DFT results

HSE06 hybrid DFT gives GaSb (Fm-3m) (remark: doubtful: it includes the strain energy of another functional's geometry) an energy relative to zinc blende of 306.9 meV/atom. DFT (PBEsol) predicts that wurtzite GaAs (P63mc) has an energy relative to zinc blende of 10.91 meV/atom. HSE06 hybrid DFT gives beryllium telluride (Fm-3m) (remark: doubtful: it includes the strain energy of another functional's geometry) an energy relative to zinc blende of 585.6 meV/atom. CHGNet 0.3.0 (machine-learned potential) predicts that SiGe (P63/mmc) (remark: doubtful: it relaxed to a cell whose proportions differ from the given one's by over 8%) has an energy relative to zinc blende of 208.1 meV/atom. DFT-LDA gives rock-salt AlAs (Fm-3m) (remark: doubtful: it includes the strain energy of another functional's geometry) an energy relative to zinc blende of 210.9 meV/atom.